First-principles data

DFT (r2SCAN) gives neutral V(N) (site 2 of 5) in rhombohedral Hf3ZrTiN5 (No. 160) (40-atom cell, μi = μi(pure element)) a defect formation enthalpy ΔHf of 3.57 eV.
DFT-LDA predicts that neutral V(Hg) in orthorhombic Na2HgBr4 (No. 65) (28-atom cell, μi = μi(pure element)) (remark: doubtful: it includes the strain energy of another functional's geometry) has a defect formation enthalpy ΔHf of 3.46 eV.
DFT (PBEsol) predicts that neutral V(Sb) in cubic PtSbS (No. 198) (24-atom cell, μi = μi(pure element)) has a defect formation enthalpy ΔHf of 2.00 eV.
DFT (PBEsol) gives neutral V(Ir) (next to 12 Ir) in cubic Ir7Zn (No. 225) (32-atom cell, Zn-rich growth conditions) (remark: doubtful) a defect formation enthalpy ΔHf of 2.96 eV.
WC gives neutral Bi(Sr) in monoclinic Sr2Bi2O5 (No. 14) (36-atom cell, μi = μi(pure element)) (remark: doubtful: it includes the strain energy of another functional's geometry) a defect formation enthalpy ΔHf of 5.27 eV.
hybrid DFT (HSE06) gives neutral V(Mg) in monoclinic Mg2YCu9 (No. 12) (36-atom cell, μi = μi(pure element)) (remark: doubtful: it includes the strain energy of another functional's geometry) a defect formation enthalpy ΔHf of 1.71 eV.
hybrid DFT (HSE06) predicts that a neutral Mn vacancy (6-fold site) in Mn7CdO12 (Im-3) (40-atom cell, from the pure elements) (remark: doubtful: it includes the strain energy of another functional's geometry) has a defect formation enthalpy ΔHf of 4.57 eV.
DFT (r2SCAN) predicts that neutral Pt(i) in tetragonal La2VPt3Si4 (No. 115) (30-atom cell, μi = μi(pure element)) (remark: doubtful) has a defect formation enthalpy ΔHf of 1.86 eV.